Computed values

r²SCAN+rVV10 gives a (001)-oriented ferroelectric PbZr$_{0.5}$Ti$_{0.5}$O$_{3}$ film (P4mm) sandwiched between short-circuited VN(001) electrodes (17 cation planes thick, ending in PbO, ordered alloy, rock-salt VN strained to fit the film, abrupt single-domain model, at the interface that the polarization points toward) (remark: not checked against measurements) a surface density of contacts between the film's Pb and the electrode's V of 6.3 per nm², a shortest Pb(film)–V(electrode) distance of 2.80 angstrom and a ⟨d⟩ of Pb(film)–V(electrode) contacts of 2.80 angstrom.
r²SCAN on r²SCAN+rVV10 geometries gives a Ta atom (bonded to 4 N and H, and to N of the surface) of intact adsorbed Ta(NtBu)(NEt2)3 on beta-Si$_{3}$N$_{4}$ (0001) (clean surface) (areal coverage of 0.67 per square nanometer) (remark: the surface is metastable, as it has a lower form) a Bader charge on Ta in the ground state of 2.38 e, a Bader charge of Ta with the core hole (hole charge included) of 2.12 e and an adsorbate's uptake of Bader electrons in response to core ionisation (overstates the charge transfer) of 0.25.
r2SCAN predicts that an O atom (bonded to 2 In and 2 Zn; 3.23 Å from the defect) at an O vacancy with one H 4.2 Å away (charge +1; as H on metal; the missing O was bonded to 3 In and 1 Zn; the metals nearest to the vacant site are In at 2.0 Å, In at 2.3 Å, In at 2.5 Å, Zn at 2.6 Å and Zn at 2.6 Å) in a-InZnO (In:Zn = 1:1) (remark: not checked against measurements; a learned potential made the glass; without the cell's charged background, about 0.2 eV higher per unit of positive charge; with the core hole its sign may differ) has an O 1s XPS binding energy shift (initial-state approximation) referenced to the mean of all O sites in the defect-free film of 0.22 eV and an initial-state chemical shift of the O 1s XPS binding energy from the same atom's defect-free value of 0.07 eV.
RPBE at r²SCAN's lattice gives the C$_{\mathrm{i}}$ defect in zinc-blende SiC (3C polytype, charge +2, D2d symmetry, local vibrational mode: the 2nd highest of 2, an asymmetric Si-C-Si stretch, degenerate, in a phonon gap) (remark: its lab check passed, but had no case like this) a harm. freq. of 708 1/cm.
r2SCAN predicts that palladium diffusing interstitially in Al1 C1 Ta2 [No. 194] has a μ(Pd) in the lowest-energy state of 0 Bohr magnetons, a defect-induced volume change upon relaxation, lowest-energy state of 13.4 Å^3, a minimum Pd-Al distance in the ground state of 2.26 angstrom and a minimum Pd-Ta distance in the ground state of 2.85 angstrom.
binary-encounter-Bethe (BEB) theory on G0W0 levels//ωB97X-D3(BJ) gives gaseous Te(NEt2)(OH) (name: (diethylamido)(hydroxo)tellurium) (remark: this method missed its lab check) a σ$_{max}$ (total electron-impact ionization) of 21.7 Å².
LAK on r²SCAN geometries predicts that an O atom (bonded to 3 Zn at 1.91 to 2.00 Å) in a-InZnO (In:Zn = 1:2) (undefected host, quenched structure no. 4) (remark: such values missed their lab check; a learned potential made the glass) has a C_Q(¹⁷O) of 1.88 MHz.
r2SCAN predicts that an In vacancy near the interface of pseudomorphic In0.5Ga0.5As on InP(001) (0.8 Å into the InP from interface 1, at a site bonded to 2 As + 2 P, Fermi level at the VBM of In0.5Ga0.5As, against tetragonal In) (remark: one site in one model; the defect moves or rebonds away from this site; not converged with the cell's size; not checked against measurements) has a formation energy of the defect with charge q = +1 of 3.15 eV.
r2SCAN predicts that the Br$_{\mathrm{O}}$ defect in monoclinic HfO$_{2}$ (4e Wyckoff site with mixed coordination by hafnium (3) and oxygen (1), ⟨d⟩ = 2.19 Å over all neighbours) has a d$_{min}$(Br–O), q = +3 of 2.04 angstrom and a Br off-site displacement, q = +3 of 1.49 angstrom.
HSE06 gives the Li$_{\mathrm{i}}$–Cd$_{\mathrm{Ga}}$ center in alpha-GaN (charge +1, spin 1/2, about Cs symmetry, nucleus: Li with 3 N at 1.97 Å, 5 Ga at 2.34 to 2.41 Å and 1 Cd at 2.40 Å, part of the defect, 3.95 Å from the atom with the most spin) a ⁷Li isotropic hyperfine coupling constant of -0.26 MHz, a dipolar HFCC A$_{dip}$ of ⁷Li (A∥ = A$_{iso}$ + 2A_dip) of 0.27 MHz, an e²qQ/h for ⁷Li of -0.22 MHz, a nuclear quadrupole coupling asymmetry η of 0.15 and a local spin population from Voronoi analysis of 0.000 electrons.
LDA + Landauer transport gives Mn substituted for Ti at the (113) twin boundary in TiSi$_{2}$ (C54 structure) (solute density 1.4 per nm², axis labels chosen so that a < b < c) (remark: the same calculation in r2SCAN missed its lab check on pure metals' clean boundaries; what a magnetic solute adds depends strongly on the functional; the functionals differ on the solute's moment; may not be converged; its magnetic state is unsure) a solute contribution to the specific grain boundary resistance of 0.24 fΩ m², an areal resistance of 1.91 fΩ m², an average electron reflection coefficient of 53.3 % and a Landauer conductance per unit area of 0.2798 ×10¹⁵ S/m².
ωB97M-V//ωB97X-D3(BJ) gives the gas-phase protolysis Ti(N(CH3)2)3Cp + HI → Ti(N(CH3)2)2CpI + HN(CH3)2 (remark: this method missed its lab check on activation energies) a singlet TS enthalpy at 298 K with respect to the isolated reactants (step 2 of 2) of -96.3 kJ mol⁻¹.
BEEF-vdW on rev-vdW-DF2 geometries gives an ordered monolayer of the phosphonic acid C4H11O3P (R-PO(OH)2 → RPO3* + H2, R = butyl) on bare Rh(111) (remark: not checked against measurements; a small difference, which magnifies errors) an incremental reaction energy per added molecule (3.22 → 4.02 nm⁻², negative if exothermic) of -0.4 eV and an incremental reaction energy per added molecule (4.02 → 4.60 nm⁻², negative if exothermic) of 0.5 eV.
r²SCAN+rVV10//rev-vdW-DF2 predicts that the reaction Si2H6* + F* → SiH3SiH2* + HF* on Si-terminated TaSi2(10-12) precovered with 15.7 F per nm² (1.53 nm² cell) (remark: the same calculation in rev-vdW-DF2 missed its lab check on clean surfaces' barriers; the layer has a lower arrangement that the search missed; the surface itself rearranges; the layer rearranges into a lower form than its reference; the search may have missed a lower arrangement of the layer; may include a further rebuilding of the surface; it binds differently on the clean surface) has a change in transition-state energy from the clean surface, with both energies relative to the gas of 0.65 eV.
r²SCAN with HSE06 band edges predicts that the Ar$_{\mathrm{i}}$ defect in alpha-AlF$_{3}$ (remark: a lower state may be missing; the carriers may be the host's own; a charge may not be stable; such peaks were too low in GaN) has an emission maximum assuming radiative electron capture by a center of charge +1 of 7.55 eV.
r2SCAN gives an unsupported Ø 0.77 nm nanowire with [001] axial orientation, made of Al3 Hf1 [No. 139] (D022, Al$_{18}$Hf$_{6}$ per repeat unit, i.e. 24 atoms) (remark: not checked against measurements; partly reconstructed from the ideal cut; magnetic here, unlike the bulk, perhaps spuriously) a per-atom excess energy E$_{exc}$ vs. bulk (0 K) of 1.085 eV per atom and an excess energy normalized by the nominal surface area at 0 K of 1.96 J/m2.
HSE06 gives the Ru$_{\mathrm{Al}}$ defect in corundum (Al$_{2}$O$_{3}$) (charge -2, spin 1/2, about C1 symmetry, nucleus: O with 3 Al at 1.75 to 1.86 Å and 1 Ru at 2.23 Å, 2.23 Å from the atom with the most spin) (remark: this charge is never the stable one) an a$_{iso}$(¹⁷O) of -75.3 MHz, an anisotropic ¹⁷O hyperfine coupling constant b (A∥ = a + 2b) of -9.34 MHz, a quadrupolar coupling constant χ of oxygen-17 of 2.43 MHz, a nuclear quadrupole coupling asymmetry η of 0.64, a local spin population from Voronoi analysis of 0.064 electrons and a local s-channel spin population (PAW-sphere projection) of 0.008 electrons.
r²SCAN+rVV10 gives antipolar orthorhombic Pbca ZrO$_{2}$ with a beryllium cation fraction of 3.12% and a compensating oxygen-vacancy concentration of 1.56% of O sites (on a (111) polar-phase template at +2% epitaxial strain, in its own energetically favored orientation, one Zr$_{31}$BeO$_{63}$ quasirandom configuration) (remark: not checked against measurements) a shortest pseudocubic lattice parameter of 5.089 angstrom, an intermediate pseudocubic lattice constant of 5.129 angstrom and a long-axis lattice parameter of the pseudocubic cell of 5.317 angstrom.
r²SCAN+rVV10 gives the band of the rock of CH3 bonded to three Mo (mixed with the Mo-C stretch of CH3 bonded to three Mo; the lower in wavenumber of 2 such; one mode per cell) at the reacting site after the step InMe3 → InMe2* + Me* on pristine Mo(110) slab (lateral cell size 1.1 nm²) (remark: such values missed their lab check in r2SCAN+rVV10; the product may have lower forms) a harm. freq. of 436 1/cm.
r²SCAN+rVV10 predicts that the reaction Si-O + HBr → Si-Br + H-O of one molecule with one Si-O bond in non-crystalline HfSiO$_{4}$ (lowest located in a site search for this bond type) (remark: barely checked against measurements; a learned potential made the glass; probably about 0.2 eV too low, to judge by coupled cluster on molecules; the search is unsure in glasses with a metal; the molecule may have easier ways to react; the attacked bond doesn't fully break; a higher saddle may lie on the way) has an E(TS) − E(free molecule) − E(empty glass) of 0.28 eV.
HSE06 ΔSCF on r²SCAN+rVV10 geometries predicts that a surface Al atom (bonded to 3 N, and to F of the adsorbate; 0.1 Å below the adsorbate-free surface's top heavy atom) beside intact adsorbed hexafluorobutadiene on clean AlN(10$\bar{1}$0) surface (areal coverage of 1.08 per square nanometer) (remark: its lab check passed, but had no case like this; at best metastable, as a reacted form is lower) has a binding energy offset of the aluminum 2p3/2 photoemission peak from the substrate's own peak of 0.81 eV.
optB86b-vdW on r²SCAN geometries gives vacancy-assisted lithium migration in Al1 Mo3 [No. 223] (Mo-site substitutional–vacancy pair, vacancy also on the Mo site) (remark: not checked against measurements) a solute–vacancy binding energy (positive = attractive) of 0.72 eV.
RPBE-D3//r²SCAN+rVV10 gives C2H4 adsorbed on bare β-Ga2O3(010) (coverage 0.73 per nm², intact) (remark: the surface is metastable, as it has a lower form; a bond of the surface opens) an adsorption energy (negative if bound) of -1.84 eV.
PBE0-D3(BJ) on r²SCAN+rVV10 geometries gives the reaction Y-O + HCl → Y-Cl + H-O of one molecule with one Y-O bond in amorphous Y2O3 (at one 2.23 Å bond picked as typical, with the attacked Y bonded to 6 O, and the leaving O to 4 Y at angles of 104°, 110° and 115° to the bond) (remark: the same calculation in r2SCAN+rVV10 missed its lab check on reaction energies; a learned potential made the glass; other bonds change too; the search is unsure in glasses with a metal; the molecule falls apart with no barrier; the attacked bond doesn't fully break; counted from a lower form of the glass) an energy change on reaction, starting from the free gas and the gas-free glass (negative when favoured) of -0.79 eV.